Simulation summary

[HSE06-D3(BJ)//r2SCAN+rVV10] hydroxylated monoclinic HfO2(-111) surface with terminal and bridging OH densities of 2.3 and 2.3 nm⁻², respectively, reaction O-H* + VO(OiPr)3 → O-VO(OiPr)2* + iPrOH (first ligand exchange), 1.31 nm² simulation cell (remark: not checked against measurements; includes a rearrangement after desorption): desorption energy of the gaseous product = -0.37 eV
[RPBE//r2SCAN+rVV10] otherwise clean Ge(001)-2×1, with one Ga atom as the first atom's partner in its dimer, reaction H* + H* → H2(g) (recombinative desorption) at neighbouring atoms of two dimers in one row (Ge-H and Ge-H), 2.56 nm² cell (remark: not checked against measurements; includes a rearrangement after desorption): desorption energy of the gaseous product = -0.15 eV
[ωB97M-V//r2SCAN+rVV10] amorphous SiO2 with 4.1 F/nm², etch step (*O)SiF3 + CF3(g) → *OCF3 + SiF3(g) (CF3• breaking the last Si-O back bond, from the O side; once the site has reacted with 1 HF), initial bond lengths at one Si site: Si–F 1.56, 1.56, 1.57 Å, Si–O 1.60 Å, cell area 1.45 nm² (remark: not checked against measurements; includes a rearrangement after desorption; one patch of a glass that a learned potential made; one site of one small amorphous model; the surface is metastable, as it has a lower form): desorption energy of the gaseous product = -0.22 eV
[HSE06-D3(BJ)//r2SCAN+rVV10] β-Si3N4(0001) with 6.0 × 10¹⁴ NH2/cm² and 6.0 × 10¹⁴ NH/cm², etch step (*N)2(*NH)Si(OH) + H2O(g) + NH3(g) → (*N)(*NH)Si(OH)2 + *NH + NH3(g) (H2O breaking the Si-N back bond (to *N), with NH3 as the proton's relay), lateral cell size: 1.50 nm² (remark: not checked against measurements; a better way to the gas may need less): desorption energy of the gaseous product = 0.31 eV